{"formula": "w-ZnO containing uncompensated V_O at 4.17% of the O sites", "case": "no applied stress or strain, modeled with a Zn48O46 cell", "xc": "r2SCAN+rVV10", "mean Bader charge on Zn atoms [e]": 1.23, "mean Bader charge on O atoms [e]": -1.29}
{"formula": "trisilylamine adsorbed on bare β-Ga2O3(010)", "case": "coverage 0.73 per nm², reacted: split into Si3NH8 (on Ga and O) and H (on Ga), 1 Si-H bond opened", "xc": "r2SCAN+rVV10", "remark": "not checked against measurements; the surface is metastable, as it has a lower form; other products may be lower", "E_ads for reactive adsorption from the gas phase (negative if exothermic) [eV]": -3.66}
{"formula": "amorphous Al2O3 surface with OH at an areal density of 7.2 nm⁻²", "case": "Cl atom (bonded to Nb; one of 5 alike) of intact adsorbed NbCl5, coverage = 0.90/nm2", "xc": "PBEsol ΔSCF on r2SCAN+rVV10 geometries", "remark": "its lab check passed, but had no case like this; one small patch, and a learned potential made the glass; the surface is metastable, as it has a lower form", "Cl 2p3/2 XPS binding energy referred to the vacuum level of the surface before adsorption and calibrated to a single measured peak [eV]": 204.01}
{"formula": "alpha-quartz SiO2", "sg": "P3221", "case": "V_{O}-V_{O}, charge -1, spin 1/2, about C2 symmetry, nucleus: O with 2 Si at 1.61 to 1.67 Å, 3.61 Å from the atom with the most spin, mean of 2 alike", "xc": "HSE", "isotropic ¹⁷O HFCC [MHz]": -6.12, "anisotropic part b of the ¹⁷O hyperfine interaction (A∥ = a_iso + 2b) [MHz]": -0.91, "¹⁷O quadrupolar coupling constant CQ [MHz]": -5.73, "η": 0.13, "Voronoi spin population of the atom [electrons]": 0.005, "local s-channel spin population (PAW-sphere projection) [electrons]": 0.001}